DFT results

At the vdW-DF2 level, ZnLaCd<sub>4</sub> (Pmma) shows a DOS within ~0.4 eV of E<sub>F</sub> of 0.434 states/eV per atom.

At the BEEF-vdW level, neutral interstitial He (He<sub>i</sub>) in Ti<sub>2</sub>HfN<sub>4</sub> (Cmcm) (42-atom cell, from the pure elements) (remark: doubtful: it includes the strain energy of another functional's geometry) shows a formation energy E<sub>f</sub> of 3.8 eV.